First-principles data

Crystal & Space group & Theory & Mean distance from the Te site to its first shell of neighbours [Å] \\
\hline
AgBaBiTe3 & P2_1/m & r2SCAN & 3.269 \\